Crystal, Space group, System, Method, Remark, Result
Si, Fd3̄m, "(111) cleavage through a layer of substitutional Ge on Si sites, 7.8 Ge atoms/nm² (1 per primitive in-plane cell), charge-neutral supercell, cleavage plane between atomic layers 2.36 Å apart, Ge in the crystal prior to cleavage", DFT-r2SCAN, -, Bader charge on Ge -0.41 e; minimum Ge-Si distance 2.371 Å; sheet-normal dilatation 0.08 Å
aqueous oxidation of the Si-P bond of SiH2(OH)-PH2 (a cluster model of phosphorus-doped silicon) by H2O2 with HF, -, "multi-step oxidation pathway, 3 extra explicit waters, 1 mol L⁻¹ pre-associated etchant", ωB97M-V/C-PCM//B3LYP-D4, this method missed its lab check, largest free energy barrier at 25 °C measured from the reactants or any preceding minimum 93.6 kJ/mol; lg(k/s⁻¹) per bond from Eyring theory at 25 °C and c(preassociated etchant) = 1 mol/L -3.6
clean (001)-oriented monoclinic HfO₂ surface, -, "C atom (in C5HF6O2; bonded to H and 2 C) of reacted hexafluoroacetylacetone (enol) (split into C5HF6O2 (on Hf and O) and H (on O)), surface coverage 0.95 nm⁻²", r2SCAN+rVV10, "the surface is metastable, as it has a lower form; other products may be lower", r(C-H) 1.08 Å; min. C-C bond distance 1.34 Å; d_max(C–C) 1.51 Å; vertical position with respect to the top non-H surface atom prior to adsorption 2.1 Å
product complex of the gas-phase ligand exchange BHBr2 + BH3 → BH2Br + BH2Br, -, in the singlet electronic state, PW6B95-D3(BJ)//ωB97X-D3(BJ), not checked against measurements, ΔH(298 K) relative to separated reactants -112.4 kJ/mol
In-Ga-O in the amorphous phase (In:Ga at. ratio 3:1), -, "O atom (bonded to 3 In and 1 Ga; 2.61 Å from the defect) at an O vacancy with one H 3.6 Å away (charge -1; as H on metal; the missing O was bonded to 3 In and 1 Ga; the metals nearest to the vacant site are Ga at 1.3 Å, In at 1.7 Å, In at 2.6 Å, In at 2.6 Å and In at 3.7 Å)", HSE06 on r2SCAN geometries, "such values missed their lab check; a learned potential made the glass; metals trap two of the electrons, and in HSE06 such forms are almost never as stable as charge +1", nuclear quadrupole coupling constant C_Q of ¹⁷O 2.94 MHz
rutile SnO₂, P4₂/mnm, "Ni(Sn), charge -2, spin 1, about D2h symmetry, nucleus: Sn with 6 O at 1.99 to 2.09 Å, 3.67 Å from the atom with the most spin, mean of 4 alike", DD-PBE0 on HSE06 geometries, -, local spin population from Voronoi analysis 0.002 electrons
reaction Al(C2H5)2(Cp)* → Al(C2H5)(Cp)* + C2H5* on Al-terminated θ-CuAl2(001), -, -, harmonic transition-state theory on r2SCAN+rVV10//rev-vdW-DF2, "the same calculation in rev-vdW-DF2 missed its lab check on barriers; an adsorbate's ring lies on the surface, and has nearly left its metal", decadic logarithm of the forward rate coefficient in s⁻¹ at 200 °C 9.8; decadic logarithm of the forward rate coefficient in s⁻¹ at 300 °C 10.3; decadic logarithm of the forward rate coefficient in s⁻¹ at 400 °C 10.7
short-circuited Ru(0001)/wurtzite AlN(0001)/Ru(0001) capacitor, -, "8 cation planes thick, hcp Ru strained to fit the film, abrupt single-domain model, with 2/3 N added for each outermost cation at its top interface, polarized toward the top interface", TASK on r2SCAN+rVV10 geometries, not checked against measurements; sensitive to the k-mesh in the reference capacitor, change in the top electron barrier on going from the stoichiometric to the off-stoichiometric interface -0.17 eV
cubic Y₂O₃, -, "Al(Y)–Va(O) pair, net charge -1, electron spin 1/2, host Y site with 6 bonds to O averaging 2.28 Å, symmetry close to C1", r2SCAN on HSE06 geometries, -, total spin-up minus spin-down population of the Al atoms 0.10 electrons; total spin-up minus spin-down population of the O atoms 0.27 electrons; total spin-up minus spin-down population of the Y atoms 0.62 electrons
monoclinic (P21/c) HfO2 with S on 3.12% of the anion sites, -, "stress-free, Hf32O62S2 cell", DFT-PBEsol, not checked against measurements, direction-averaged optical permittivity 5.22
cubic perovskite SrTiO₃, -, Zn(Ti), DD-RSH-CAM, -, (0/2-) defect level above the top of the valence band 1.24 eV; (0/2-) defect level below the bottom of the conduction band 3.03 eV
"SiH₃(NiPr₂) adsorbed on germanium (100)-(2×1) with one OH and one H on every dimer, the OH groups lined up on the same side of the row", -, "coverage 0.78 per nm², reacted: split into SiC6H17NO (with OH from the surface, unbound) and H (on Ge), 1 Si-H bond opened", ωB97M-V//r2SCAN+rVV10, not checked against measurements; other products may be lower, reactive adsorption energy relative to the gas-phase molecule (negative = exothermic) -1.69 eV
near-surface F migration away from the bulk at stepped Rh(211), -, "weakest-bound of 4 F adatoms per supercell (5.6 atoms/nm²), from its preferred site 2.15 to 4.3 Å below the surface to its preferred subsurface site in the top 2.15 Å, others still adsorbed", r2SCAN+rVV10 on rescaled rev-vdW-DF2 geometries, "not checked against measurements; the slab may have a lower magnetic state; the saddle leads to a state with a displaced host atom; not the effective barrier, as the route passes a lower minimum that would trap the atom", "energy of the saddle point relative to the starting site, without zero-point energy 0.27 eV"
SiH2I2 adsorbed on Si-terminated NbSi2(10-12) precovered with 16.3 F per nm², -, 1.53 nm² cell, optB88-vdW//rev-vdW-DF2, the same calculation in rev-vdW-DF2 missed its lab check on clean surfaces; the surface itself rearranges; it may split as it lands; the layer has a lower arrangement that the search missed; may include a further rebuilding of the surface, chemisorption or physisorption energy (negative if bound) -0.57 eV
Ga-Zn-O in the amorphous phase (Ga:Zn at. ratio 1:1), -, "O atom (neighbours Ga at 1.84 Å (which has 4 O), Ga at 1.85 Å (4 O), Zn at 1.93 Å (4 O); 3.76 Å from the defect) at an O vacancy (charge +2; the missing O was bonded to 2 Ga and 1 Zn; nearest metals Ga at 1.9 Å, Zn at 2.0 Å, Ga at 2.7 Å, Ga at 3.3 Å and Zn at 3.4 Å)", DFT-r2SCAN, such values missed their lab check; a learned potential made the glass, nuclear quadrupole coupling constant C_Q of ¹⁷O 4.14 MHz; asymmetry parameter of the nuclear quadrupole interaction 0.09
zinc blende GaAs, -, "Zr(Ga), spin magnetic moments of 0 and 1 μB in charge states +1 and 0, respectively", DD-r2SCAN, -, (+/0) defect level above the top of the valence band 1.04 eV; (+/0) defect level below the bottom of the conduction band 0.31 eV